TaW5 [Cmmm], under uniaxial strain of -3.6% in the [001] direction | WC | density of states within about 0.2 eV of the Fermi level: 0.372 states/eV per atom
HfSi [Cmcm], with the lattice vectors of TiSi | DFT-PBEsol | density of states within about 0.2 eV of the Fermi level: 0.222 states/eV per atom | mean Fermi velocity: 6.039 10⁵ m/s | Drude plasma energy (mean over directions): 4.339 eV | resistivity times mean free path, ρλ (mean over directions): 19.39 10⁻¹⁶ Ω m²
Mo2RuAl [P4mm] | TM | density of states within about 0.2 eV of the Fermi level: 0.813 states/eV per atom | mean Fermi velocity: 2.922 10⁵ m/s
CaZr2Co2 [I4/mmm] | DFT-PBEsol | density of states within about 0.2 eV of the Fermi level: 0.816 states/eV per atom | shear modulus (Hill average): 31.23 GPa | Young's modulus (Hill average): 84.88 GPa | elastic constant C11: 136.1 GPa | elastic constant C12: 96.82 GPa | elastic constant C13: 78.86 GPa
Ti6Al2C [P-62m] | DFT-HSE06 | density of states within about 0.2 eV of the Fermi level: 0.410 states/eV per atom
TiMnCoSn [F-43m], (001)-plane biaxial strain: +1.5% | DFT-PBEsol | density of states within about 0.2 eV of the Fermi level: 0.308 states/eV per atom | mean Fermi velocity: 1.533 10⁵ m/s | energy relative to the unstrained cell: 6.743 meV/atom | mean in-plane stress, positive in tension: 5.211 GPa
PdAg7 [Fm-3m] | TPSS | density of states within about 0.2 eV of the Fermi level: 0.243 states/eV per atom
Ni3SnN [Pm-3m], (111)-plane biaxial strain: +1.5% | optB88-vdW | density of states within about 0.2 eV of the Fermi level: 0.838 states/eV per atom | energy relative to the unstrained cell: 2.738 meV/atom | mean in-plane stress, positive in tension: 2.342 GPa